TM gives AgZrIn (space group P63/mmc) a formation energy of -0.25 eV per atom.